Simulation summary

The (01-13) surface of Nb4CN3 [P3m1] was studied in DFT-PBEsol, where its surface energy σ equals 2.0 J/m2. Within r2SCAN+U, MgNiMnF6 (010) [Pmn2_1] is found to have a surface energy σ of 0.8 J/m2. Within DFT-r2SCAN, Ba4LaO5 (101) [I4] is found to have a surface energy σ of 0.5 J/m2. Within DFT-r2SCAN, Sr6La2Al4O15 (010) [Cmc2_1] is found to have a surface energy σ of 1.0 J/m2. Within r2SCAN+rVV10, the (110) surface of Ag2Bi2WO7 [Cc] is found to have a surface energy σ of 0.8 J/m2. TiV2Cu (104) [P4/nmm] was studied in DFT-r2SCAN, where its surface energy σ equals 2.2 J/m2. The (12-32) surface of rhombohedral BaCeO3 [R-3c] was studied in DFT-r2SCAN, where its surface energy σ equals 1.0 J/m2. The (0001) surface of ilmenite-type MgGeO3 [R-3] was studied in DFT-r2SCAN, where its surface energy σ equals 1.1 J/m2. Y4Si3 (100) [I-43d] was studied in DFT-r2SCAN, where its surface energy σ equals 1.3 J/m2. Within DFT-r2SCAN, the (11-1) surface of NaLiGeP2 [P2/m] is found to have a surface energy σ of 0.4 J/m2. Within DFT-r2SCAN, ReTcB4 (111) [Pmmn] is found to have a surface energy σ of 3.6 J/m2. The (11-20) surface of Y2IrAlH12 [R3m] was studied in DFT-r2SCAN, where its surface energy σ equals 0.5 J/m2.